Computed values

Compound & System & Functional & Remark & Smallest-magnitude principal value of the ²⁷Al hyperfine tensor [MHz] & Principal ²⁷Al hyperfine coupling of second-largest magnitude [MHz] & ²⁷Al principal hyperfine constant A_ii (largest in magnitude) [MHz] \\
\hline
w-AlN & silicon–vacancy complex (Si_Al–Vac_Al), charge +1, spin 3/2, about C1 symmetry, nucleus: Al with 4 N at 1.87 to 1.89 Å, 4.64 Å from the atom with the most spin & HSE06 & the ground state is unsure; the isotropic part lacks core polarization & -8.83 & -9.60 & -9.94 \\
alpha-Al2O3 & gold interstitial, charge 0, spin 1/2, about C1 symmetry, nucleus: Al with 5 O at 1.79 to 1.95 Å, 2.28 Å from the atom with the most spin & HSE06 & this charge is never the stable one; the isotropic part lacks core polarization & 129 & 129 & 154 \\